r2SCAN+rVV10 gives a polar o-phase (Pca21) ZrO2 (111) film with 6 layers of metal ions and vacuum on both sides (polar axis [001], adsorbed species: OH⁻ (positive face) and H⁺ (negative face), 1 each per 46 Å²) (remark: not checked against measurements; sensitive to the arrangement of H; the k-mesh can miss a band edge) an ionisation energy EI on the P+ side of 6.54 eV, an ionization energy of the negative polar surface of 6.09 eV, an electron affinity χ of the positively poled surface of 2.46 eV, an EA (negative polar face) of 2.02 eV and a calculated band gap (counting any surface states) of 4.08 eV.